Calculated properties

4H-SiC (space group P6₃mc) in which Zn replaces 2.78% of the C atoms (1.3×10²¹ cm⁻³), charge-neutral periodic doping, hexagonal site bonded to 4 silicon atoms, cell fixed to the undoped r2SCAN lattice, dopant site symmetry 3m, no spin-orbit interaction
functional: LAK on r²SCAN geometries
remark: not checked against measurements; another form is close in energy, and other methods may prefer it
calculated mean energy of the third-lowest minority-spin impurity band in the gap (above the valence band edge): 2.63 eV
calculated bottom of the third-lowest minority-spin impurity band in the gap (above the valence band edge): 2.27 eV
calculated top of the third-lowest minority-spin impurity band in the gap (above the valence band edge): 2.92 eV
filling of the third-lowest minority-spin impurity band in the gap: 0.0 %
share on Zn of the third-lowest minority-spin impurity band in the gap: 28 %
share on Zn's neighbors of the third-lowest minority-spin impurity band in the gap: 31 %